DFT results

1T-hafnium disulphide, substitutional barium impurity at the hafnium site by r2SCAN+rVV10 -> Q_Bader(Ba), q = +2 1.54 e, Q_Bader(Ba), q = 0 1.47 e, Q_Bader(Ba), q = -1 1.41 e, Q_Bader(Ba), q = -2 1.33 e